| Formula | Space group | Case | Functional | Remark | Substitution energy E_sub [eV] |
|---|---|---|---|---|---|
| RuTlF6 | R-3 | Co substituting for Ru, 1 in 4 | HSE | doubtful: it includes the strain energy of another functional's geometry | 3.19 |
| ScYN2 | C2, no. 5 | sulfur dopant on a nitrogen site (site 1 of 3), 1 out of 24 | r²SCAN | - | 0.13 |
| Cs2PtCl4 | P4/mmm | Cu substituting for Pt, 1 in 4 | MACE-MPA-0 (machine-learned potential) | - | -0.31 |
| Zn2Hg3BeTe6 | Cm, no. 8 | bismuth dopant on a tellurium site (next to 1 Hg and 3 Zn), 1 out of 18 | HSE | - | 2.15 |
| InAs | - | silver dopant on an indium site, 1 out of 16 | r²SCAN | doubtful | 1.98 |
| Al2Pd3Hf | P-3m1, no. 164 | indium dopant on a palladium site (next to 7 Al, 1 Hf and 6 Pd), 1 out of 18 | r²SCAN+SOC | doubtful: it includes the strain energy of another functional's geometry | 2.09 |
| Al6Ni2CoRu3 | Amm2, no. 38 | palladium dopant on a ruthenium site (next to 8 Al, 2 Co, 1 Ni and 3 Ru), 1 out of 6 | WC | doubtful: it includes the strain energy of another functional's geometry | -0.50 |
| CaMg2MnSe4 | Fmmm | P substituting for Se (next to 1 Ca, 4 Mg and 1 Mn), 1 in 16 | SCAN+rVV10 | doubtful: it includes the strain energy of another functional's geometry | 2.13 |
| Cu2SrSiS4 | I-42m, no. 121 | germanium dopant on a silicon site, 1 out of 4 | PET-MAD-S 1.6 (machine-learned potential) | - | 1.11 |
| Al3P2As | Cmc21, no. 36 | lead dopant on an aluminum site (site 2 of 3), 1 out of 36 | PET-MAD-S 1.6 (machine-learned potential) | - | 2.02 |
| thortveitite-type Sc2Ge2O7 | C2/m, no. 12 | indium dopant on a germanium site, 1 out of 6 | r²SCAN | - | 3.63 |
| Al2AsSb | Pm, no. 6 | silicon dopant on an aluminum site (site 1 of 6), 1 out of 12 | optB88-vdW | doubtful: it includes the strain energy of another functional's geometry | 1.81 |
| AuCaP | P63/mmc, no. 194 | silicon dopant on a phosphorus site, 1 out of 8 | SevenNet-0+D3(BJ) (machine-learned potential) | - | 0.65 |
| NiIrBaSi2 | I-4m2, no. 119 | silver dopant on an iridium site, 1 out of 5 | r²SCAN | - | 2.36 |
| Rh5Sc2B2Si | P4/mbm, no. 127 | germanium dopant on a silicon site, 1 out of 4 | r²SCAN+SOC | - | 0.52 |
| scheelite-type MoSrO4 | - | potassium dopant on a strontium site, 1 out of 8 | GGA-PBEsol | - | 5.43 |